Simulation summary

Compound  Case  Method  Remark  Result
amorphous SiO2 with 4.1 OH/nm²  reaction O-H* + RuO4 → O-RuO3(OH)* at a full inhibitor layer of butyl(dimethylamino)dimethylsilane (bound by SiMe2(nBu)(NMe2) + H* → SiC6H15* + C2H7N; 2.1 per nm²), cell footprint 1.45 nm²  r²SCAN+rVV10  one patch of a glass that a learned potential made; the slab has a lower form  Bader charge of the reacting H atom at the transition state 0.64 e; Bader charge of the reacting Ru atom at the transition state 2.41 e
amorphous Si3N4 with 4.3 NH2 and 4.3 NH per nm²  reaction N-H* + HfCp(NMe2)3 → N-Hf(C5H5)(NMe2)2* + HNMe2 (HfCp(NMe2)3 = (cyclopentadienyl)tris(dimethylamido)hafnium) at a full inhibitor layer of 1,2,4-triazole (bound by triazole + NH2* → C2H2N3* + NH3; 3.4 per nm²), 1.16 nm² cell  r²SCAN+rVV10  an unconfirmed saddle; one patch of a glass that a learned potential made; the slab has a lower form  Bader charge of the reacting H atom at the transition state 0.51 e; Bader charge of the reacting Hf atom at the transition state 2.35 e